DFT results

| compound | space group | case | functional | result |
|---|---|---|---|---|
| SnCuYSe3 | Ama2 | - | r²SCAN | S-wave velocity of the polycrystalline material 1.843 km s⁻¹; Debye temperature derived from elastic moduli 210.1 K |
| AgCuCa10 | I4/mmm | biaxially strained by +1.2% in the (110) plane | r²SCAN | N(E) within ~0.4 eV of EF 0.980 states/eV per atom; ΔE vs. the undeformed cell 1.605 meV per atom; mean in-plane stress σ∥ (positive = tensile) 0.555 GPa |
| Zn3HgS2Se2 | Amm2 | - | GGA-PBEsol | bulk modulus K 66 GPa |
| ZnS | P3m1 | biaxially strained by -2% in the (11-20) plane | GGA-PBEsol | ΔE vs. the undeformed cell 6.791 meV per atom; mean in-plane stress σ∥ (positive = tensile) -2.816 GPa |
| In2Si2O7 | C2/m | - | r²SCAN | enthalpy of formation -2.5 eV per atom |
| FeNi2Te4 | C2/m | - | optB86b-vdW | calculated energy band gap 0.0 eV |
| Au2NbZr5 | P-4m2 | - | PBEsol+DMFT | long-time d-shell moment in the paramagnet (maximum over sites) 0.242 μ_B; largest instantaneous d-shell moment m_inst 1.799 μ_B; m*/m_band 1.050 |
| Co3NbSi4 | R3 | - | r²SCAN | mean atomic volume 12 Å3/atom |